Compound & System & Method & Remark & Shortest bond from adsorbate H to surface Ta [angstrom] \\
\hline
Sn(NMe2)4 adsorbed on bare θ-TaN(0001), ending in Ta & molecular adsorbate, areal density 1.12 nm⁻² & rev-vdW-DF2 & the surface is metastable, as it has a lower form; at best metastable, as a reacted form is lower in r2SCAN+rVV10 & 2.29 \\